Calculated properties

Formula	System	Functional	Remark	Bond length Mo-O [Å]	Shortest bond length Mo-Mo [Å]	Longest bond length Mo-Mo [Å]	Bond length Mo-Cl (to the adsorbate) [Å]
Mo(110), with half a layer of O in threefold hollows (2×1)	surface Mo atom (bonded to O and 10 Mo, and to Cl of the adsorbate; 1.1 Å below the adsorbate-free surface's top heavy atom; one of 3 alike) beside intact adsorbed TiCl4, coverage 0.89 per nm²	r2SCAN+rVV10	partly dissociated, with a bond stretched by over 18%; at best metastable, as a reacted form is lower	2.15	2.63	3.20	2.60